Computed values

| Formula | Symmetry | Case | Theory | Remark | Result |
|---|---|---|---|---|---|
| SiO₂(101) surface (α-cristobalite) bearing 4.9 OH/nm² as single silanols | - | reaction O-WCl4* + AlEt3 → O-WEtCl3* + AlEt2Cl (ligand swap with a co-reactant; following O-H* + WCl5 → O-WCl4* + HCl; the grafted W is bonded to one O and one OH of the surface), 1.63 nm² cell | rev-vdW-DF2//r2SCAN+rVV10 | not checked against measurements; a lower path may exist | surface reaction barrier from the adsorbed reactant, E_act 0.16 eV; TS energy vs. separated reactants -0.98 eV; activation energy of the reverse reaction starting from the adsorbed products 0.81 eV; energetic span δE, max(Ej − Ei) with state j after state i, desorption included 1.04 eV |
| wurtzite CdS | #186 | Pt_Cd defect | DD-RSH-CAM | - | ZPL energy for electron capture by the +1 charge state 1.75 eV; lattice relaxation energy for electron capture by the +1 charge state 0.40 eV; avg. phonon energy (e⁻ capture at q = +1) 29 meV; lower limit on the Huang–Rhys factor for electron capture by a center of charge +1 13.8; classical activation energy for non-radiative electron capture by a centre of charge +1 1.12 eV; vertical emission energy for radiative electron capture by the +1 state 1.34 eV |